Simulation summary

When Br1 Cl1 Cs4 N6 (Cmmm) is calculated with M06-SX (remark: doubtful: it includes the strain energy of another functional's geometry), the alloy formation enthalpy from the P4/mbm parent compounds Cs₂N₃Br and Cs₂N₃Cl is 1.839 meV atom⁻¹.